Simulation summary

orthorhombic CdSnTe₂ in Cmmm was studied in DFT (PBE), where its longest distance from Cd to its first shell of neighbours equals 3.125 Å.
monoclinic Cd₃Ga₂SnO₈ in Cm ((100) biaxial strain, ε = +2%) was studied in DFT (PBE), where its longest distance from Cd to its first shell of neighbours equals 2.687 Å and its strain normal to the (100) plane equals -1.839 %.
Within DFT-LDA, Cd2ZnSTe2 in Imm2 (+1% biaxial strain in the (001) plane) is found to have a longest distance from Cd to its first shell of neighbours of 2.739 Å and a strain normal to the (001) plane of -1.377 %.
monoclinic Mg₂CdSn₅O₈ in Pm (under an applied pressure of 2 GPa) was studied in r²SCAN+D3(BJ), where its longest distance from Cd to its first shell of neighbours equals 2.276 Å and its change in volume equals -4.724 %.
Within DFT (PBE), monoclinic CdZn₂SSe₂ in Cm (under uniaxial strain of +0.5% in the [100] direction) is found to have a longest distance from Cd to its first shell of neighbours of 2.672 Å and a mean transverse strain of -0.134 %.
monoclinic MgCd₂ZnTe₄ in Cm ((001) biaxial strain, ε = +2%) was studied in DFT (PBE), where its longest distance from Cd to its first shell of neighbours equals 2.890 Å and its strain normal to the (001) plane equals -2.137 %.
Within DFT (PBE), monoclinic CdMnS₂ in C2/m ((001) biaxial strain, ε = +3%) is found to have a longest distance from Cd to its first shell of neighbours of 2.789 Å and a strain normal to the (001) plane of -2.146 %.
Within r2SCAN meta-GGA, monoclinic CdSnSi₂O₆ in C2/c ((001) biaxial strain, ε = -2.4%) is found to have a longest distance from Cd to its first shell of neighbours of 2.361 Å and a strain normal to the (001) plane of 1.394 %.